Task: estimate the HSE06 ΔSCF on r²SCAN+rVV10 geometries result for a Cl atom (in Cl3HHfLaO2; bonded to Hf and La) of the adsorbed product of the step La-O-H* + HfCl4 → La-O-HfCl3* + HCl (earlier: LaCp3 binds at O-H and loses Cp as CpH, then H2O replaces the grafted group's Cp with OH, releasing CpH (twice)) on (101)-oriented α-cristobalite SiO2 with a single-silanol surface concentration of 4.9 × 10¹⁴ cm⁻² (adsorbed at a surface density of 0.61 × 10¹⁴ per cm²) (remark: its lab check passed, but had no case like this; the product may have lower forms).
Answer: Cl 2p3/2 core-level binding energy (CLBE, from the surface's pre-adsorption vacuum level, aligned to one measured peak) 204.88 eV

Task: estimate the r²SCAN ΔSCF on r²SCAN+rVV10 geometries result for a Cl atom (in Cl3MoO; bonded to Mo, and to Hf of the surface; Cl-Mo 2.47 Å, Cl-surface Hf 2.70 Å; one of 2 alike) of the adsorbed product of the step O-H* + MoOCl4 → O-MoOCl3* + HCl on OH-terminated m-HfO2(-111) (terminal OH: 2.3 nm⁻², bridging OH: 2.3 nm⁻²) (adsorbed at a surface density of 0.76 × 10¹⁴ per cm²) (remark: its lab check passed, but had no case like this; the product may have lower forms).
Answer: Cl 2p3/2 core-level binding energy (CLBE, from the surface's pre-adsorption vacuum level, aligned to one measured peak) 203.98 eV

Q: What does r²SCAN ΔSCF on r²SCAN+rVV10 geometries give for a Cl atom (in ClMoO2; bonded to Mo) of the adsorbed product of the step O-H* + MoO2Cl2 → O-MoO2Cl* + HCl on Si(100)-(2×1), with one OH and one H on each dimer, and every OH on the same side of the row (coverage 0.85 per nm²) (remark: its lab check passed, but had no case like this; the product may have lower forms; less sure, as electrons probably drifted into a level that the hole pulls down)?
A: The Cl 2p3/2 core-level binding energy (CLBE, from the surface's pre-adsorption vacuum level, aligned to one measured peak) is 204.02 eV.

Q: What does r²SCAN ΔSCF on r²SCAN+rVV10 geometries give for a Cl atom (bonded to 3 Mo of the surface; one of 2 alike) of the adsorbed product of the step MoO2Cl* → MoO2* + Cl* (earlier: MoO2Cl2 dissociates at its bond to Cl) on pristine molybdenum (110) substrate (adsorbed at a surface density of 0.89 × 10¹⁴ per cm²) (remark: its lab check passed, but had no case like this; the product may have lower forms)?
A: The Cl 2p3/2 core-electron binding energy (CEBE) from E_F on a scale anchored to one measured line is 199.41 eV.

Task: estimate the PBEsol ΔSCF on r²SCAN+rVV10 geometries result for a Cl atom (bonded to Si of the surface; Cl-surface Si 2.05 Å) of the adsorbed product of the step HfCl3* → HfCl2* + Cl* (earlier: HfCl4 dissociates at its bond to Cl) on bare β-Si3N4 (0001) surface (adsorbed at a surface density of 0.67 × 10¹⁴ per cm²) (remark: its lab check passed, but had no case like this; the surface is metastable, as it has a lower form; the product may have lower forms).
Answer: Cl 2p3/2 core-level binding energy (CLBE, from the surface's pre-adsorption vacuum level, aligned to one measured peak) 204.00 eV

Q: What does r²SCAN ΔSCF on r²SCAN+rVV10 geometries give for a Cl atom (bonded to Si; accepting 2 H bonds from O; one of 2 alike) of intact adsorbed Si2Cl6 on hydroxyl-covered (0001) face of alpha-Al2O3 bearing 15.3 bridged OH groups per square nanometre (adsorbed at a surface density of 0.73 × 10¹⁴ per cm²) (remark: its lab check passed, but had no case like this; partly dissociated, with a bond stretched by over 18%; a bond of the surface opens)?
A: The Cl 2p3/2 core-level binding energy (CLBE, from the surface's pre-adsorption vacuum level, aligned to one measured peak) is 202.19 eV.